Crystal	Symmetry	Case	Theory	Remark	sum of the unrelaxed surface energies of the two cleavage faces (γ$_{1}$ + γ$_{2}$) [J/m2]	Theoretical cohesive strength for rigid-block separation [GPa]	Opening displacement at peak traction [Å]	Ideal work of separation per severed bond (no relaxation) [eV]
VSi2	P6222	cleavage on the (10-11) plane, C40 structure, a corrugated cut whose sides interlock by 0.03 Å, with Si outermost on both sides	r²SCAN	not checked against measurements; r2SCAN probably overstates the clean faces' magnetism; this cut was chosen for its relaxed work, and a flat one may break fewer bonds	4.95	35.9	0.6	0.52
ZrO$_{2}$	P4$_{2}$/nmc	mode I cleavage on (100), tetragonal structure, cut between atomic planes 1.80 Å apart, mixed Zr–O termination on both sides	r²SCAN	not checked against measurements	4.62	33.3	0.49	1.36